Computed values

At the rev-vdW-DF2 level, the reaction CH2CHC(C)O* → CHCHC(C)O* + H* on Mo(321) (remark: not checked against measurements) shows a reaction energy (each species adsorbed separately) of -0.57 eV. According to RPBE//rev-vdW-DF2, cyclo[C(C(CH2)2)CH(O)CHC(CH)CHCH]* → cyclo[C(C(CH2)2)CH(O)CHC(C)CHCH]* + H* on Ru(0001) (remark: not checked against measurements) has a reaction energy (each species adsorbed separately) of -0.23 eV. At the r²SCAN+rVV10 level, the reaction Si-O + H2S → Si-SH + H-O of one molecule with one Si-O bond in vitreous SiO2 (for one 1.64 Å Si–O bond selected for low product energy, attacked Si coordinated by 4 O, leaving O by 2 Si, Si–O–Si angle 128°) (remark: this method missed its lab check on reaction energies; a learned potential made the glass) shows a reaction energy (from the free gas and the empty glass, negative if favourable) of -0.04 eV. According to HSE06-D3(BJ)//r²SCAN+rVV10, the reaction Cl* + H* → HCl(g) (recombinative desorption) at two neighbouring top atoms (Ge-Cl and Ge-H) on H-covered Si(111) surface, apart from the reacting sites (surface supercell of 1.15 nm²) (remark: not checked against measurements; a state with two lone dangling bonds may have a lower, spin-polarized form) has a reaction energy (to the separated products) of 2.50 eV, a reaction energy (to the adsorbed products, before desorption) of 2.17 eV and a desorption energy of the gaseous product of 0.33 eV.